pristine monoclinic HfO2(-111), surface Hf atom (bonded to 6 O, and to O of the adsorbate; 1.3 Å below the adsorbate-free surface's top heavy atom) beside intact adsorbed H2O, adsorption density 0.76 nm⁻² by r2SCAN ΔSCF on r2SCAN+rVV10 geometries (remark: its lab check passed, but had no case like this; at best metastable, as a reacted form is lower; less sure for a transition metal in a compound) => core-level Hf 4f7/2 binding-energy shift (relative to the substrate's own line) 0.09 eV, initial-state part of the Hf 4f7/2 shift (relative to the substrate's own line) -0.04 eV, final-state (screening) part of the Hf 4f7/2 shift (relative to the substrate's own line) 0.13 eV